- (102)-oriented MgSnAsP surface (I2_12_12_1): r²SCAN surface energy 0.7 J/m²